Simulation summary

formula, space group, functional, remark, result
InLaS₂, "R-3m, #166", SCAN, -, hole conductivity effective mass (directional harmonic mean) 0.353 mₑ
ThSe2Cl2, C2/m, N12, doubtful, hole conductivity effective mass (directional harmonic mean) 1.291 mₑ
SnSr₃Se₄, "Pm-3m, #221", PBEsol, -, hole conductivity effective mass (directional harmonic mean) 0.053 mₑ; G_VRH 27.14 GPa; aggregate Young's modulus Y (VRH) 68.26 GPa; highest phonon frequency at q = 0 for the cell used in the calculation 158.1 1/cm; Poisson's ratio from the Hill-averaged bulk and shear moduli 0.258; polycrystalline P-wave velocity 4.083 km s⁻¹
HgAg₂SiS₄, "I-42m, #121", optPBE-vdW, -, hole conductivity effective mass (directional harmonic mean) 1.188 mₑ